First-principles data

r²SCAN+rVV10 run on CoCp(CO)2 adsorbed on bare hexagonal La2O3(0001), non-dissociative adsorption, θ = 0.83 nm⁻² finished: minimum Co-La distance between adsorbate Co and surface La = 3.22 Å, minimum O-La distance between adsorbate O and surface La = 2.50 Å, minimum C-O distance between adsorbate C and surface O = 1.37 Å, largest change in cobalt-carbon bond length on adsorption = 0.139 Å, largest change in carbon-oxygen bond length on adsorption = 0.107 Å, largest Δr(C–C) upon adsorption = -0.029 Å